We ran DFT-HSE06 on BaSrSi4 [P2/m] (remark: doubtful: it includes the strain energy of another functional's geometry) and found that its energy of mixing from BaSi2 and SrSi2 in the P-3m1 structure is 3.296 meV/atom.